Formula  Space group  Case  Theory  Remark  Result
Ta2NbRu2Cu  P4mm  -  r2SCAN+SOC  -  density of states within about 0.2 eV of the Fermi energy 0.631 states/eV per atom
manganese aluminum tin carbide (Mn₄AlSnC₂)  P6̄m2, hexagonal  (112̄0) facet, film thickness 7.3 Å  DFT (LDA)  not the ground state  density of states within about 0.2 eV of the Fermi energy 0.632 states/eV per atom; spin polarization ratio near the Fermi energy -16.07 %; max. atomic spin moment ms 2.971 Bohr magnetons
La2SnO  P4/nmm  -  SOGGA  -  density of states within about 0.2 eV of the Fermi energy 0.267 states/eV per atom
ordered Ta₀.₃₇₅Nb₀.₆₂₅  P4/mmm, tetragonal  -  v2-sregTM  -  density of states within about 0.2 eV of the Fermi energy 1.432 states/eV per atom
V₄SnC₂Se  P6̄m2, hexagonal  -  SOGGA  -  density of states within about 0.2 eV of the Fermi energy 0.703 states/eV per atom
Ti3VAl2N2  P3m1  (11-20) surface, 5.9 Å film  DFT (LDA)  -  density of states within about 0.2 eV of the Fermi energy 0.733 states/eV per atom
Ti-Cu-Al compound TiCu₂Al₄  R3m, rhombohedral  -  DFT-HSE06  -  density of states within about 0.2 eV of the Fermi energy 0.378 states/eV per atom
Sc5Pd4Al  -  (101) film, about 10 Å thick ({510} on the underlying cubic axes), with Au for the outermost Pd  r2SCAN-L  -  density of states within about 0.2 eV of the Fermi energy 0.750 states/eV per atom